Calculated properties

Within GGA-PBE, the (111) surface of face-centered cubic Ir (8.9 Å film) is found to have a surface energy γ of 2.20 J/m².
The (11-20) surface of rhombohedral ZnSiN₂ [R3m] (4.6 Å film) was studied in PET-OMat-S (machine-learned potential), where its surface energy γ equals 1.31 J/m².
The (010) surface of orthorhombic Nb₂S₅ [Pmmn] (15.1 Å film) was studied in r²SCAN (remark: doubtful: it includes the strain energy of another functional's geometry), where its surface energy γ equals 0.40 J/m².
Within GGA-PBEsol, the (001) surface of cubic IrSi [P2₁3] (4.7 Å film) is found to have a surface energy γ of 1.57 J/m².
Within r²SCAN, the (100) surface of HPbOBr [Pnma] (7.3 Å film) is found to have a surface energy γ of 0.36 J/m².
The (11-20) surface of trigonal ordered Mg₀.₂₅Cd₀.₂₅Zn₀.₅S [P3m1] (5.9 Å film) was studied in r²SCAN (remark: doubtful: it includes the strain energy of another functional's geometry), where its surface energy γ equals 0.52 J/m².
The (100) surface of Pt2Pd3 [C2/m] (4.0 Å film) was studied in WC (remark: doubtful: it includes the strain energy of another functional's geometry), where its surface energy γ equals 2.07 J/m².
The (100) surface of monoclinic CoNi₆ [C2/m] (5.0 Å film) was studied in MEAM (force field), where its surface energy γ equals 1.89 J/m².
The (10-10) surface of hexagonal TiPdGe [P-62m] (15.1 Å film) was studied in optB88-vdW (remark: doubtful: it includes the strain energy of another functional's geometry), where its surface energy γ equals 1.82 J/m².
The (110) surface of tetragonal Al₂CoCu [P4/mmm] (8.0 Å film) was studied in SevenNet-0 (machine-learned potential), where its surface energy γ equals 1.34 J/m².
The (100) surface of NiAl2 [C2/m] (12.6 Å film) was studied in EAM (force field), where its surface energy γ equals 1.61 J/m².
The (110) surface of TiCu [P4/mmm] (9.3 Å film) was studied in GGA-PBE (remark: doubtful: it includes the strain energy of another functional's geometry), where its surface energy γ equals 1.66 J/m².